First-principles data

PBEsol run on Na2AlGaSe4 (I-42m, #121) finished: lowest optical phonon at the zone centre (negative if imaginary) = 75.28 cm⁻¹, mean electronic relative permittivity = 6.398, long-wavelength refractive index (mean over directions) = 2.529, birefringence (extraordinary less ordinary index) = 0.299
rVV10 run on Ge4S5Se3 (Pm, #6), fixed Pt4S5Se3 cell finished: density of states within about 0.4 eV of the Fermi level = 0.368 states/eV per atom